Computed values

DFT-HSE06 run on K2TaSbO6 [Fm-3m] finished: calculated smallest direct gap = 4.438 eV
DFT-PBEsol run on HgZnSSe [R3m], (0001) in-plane biaxial strain of -1% finished: energy relative to the unstrained cell = 1.467 meV/atom, mean in-plane stress, positive in tension = -0.998 GPa
LAK run on CsBa2PBr2 [P-6m2] finished: mean electron mass = 0.42 electron masses
DFT (LDA) run on Ca2TiNbO6 [P4/mmm] finished: density of states within about 0.2 eV of the Fermi level = 0.181 states/eV per atom
DFT-PBEsol run on BaSrTi2O6 [Pmm2] finished: energy of formation = -3.25 eV per atom
PBE+D3(BJ) run on rutile SnO2, [100], [001] shear strain component = +2.25% finished: calculated smallest direct gap = 0.205 eV [experiment: unstrained SnO2 (rutile, P42/mnm): band gap 3.7 eV (0 K)]
DFT-r2SCAN run on LuScTa2O8 [P2], uniaxial strain ε = -1% along [001] finished: calculated band gap = 4.68 eV
DFT-r2SCAN run on FeRu3PtNi3 [P-4m2] (remark: doubtful: it includes the strain energy of another functional's geometry) finished: energy of formation = 0.08 eV per atom